[DFT (r2SCAN)] ordered Sn₃P₀.₅As₁.₅ [No. 166], at 2 GPa: V/N = 28.9 A^3/atom
[PET-OMat-S+D3(BJ) (machine-learned potential)] ordered In₀.₂₅Ga₀.₇₅Sb [No. 115]: V/N = 30.3 A^3/atom
[DFT (PBEsol)] Co2NiSi6 [I4/mmm], -1.2% biaxial strain in the (001) plane: V/N = 12.5 A^3/atom
[PET-OMAD-S (machine-learned potential)] BaMg₂PAs [No. 99]: V/N = 28.5 A^3/atom
[PBE+D3(BJ)] TaW3Se5Te3 [Pm]: V/N = 21.8 A^3/atom
[DFT (PBEsol)] CsNaTa₂O₆ [No. 123]: V/N = 13.0 A^3/atom
[optB88-vdW] HfSnO₄ [No. 164]: V/N = 13.8 A^3/atom
[PET-OMat-S (machine-learned potential)] AgPdSn [I4/mmm]: V/N = 19.3 A^3/atom